Calculations on NiZr2SbP in P63/mmc with r²SCAN yield a theoretical electronic band gap of 0.00 eV. Calculations on Mn2FePb3 in Cmmm with PBEsol+DMFT yield a theoretical electronic band gap of 0.00 eV.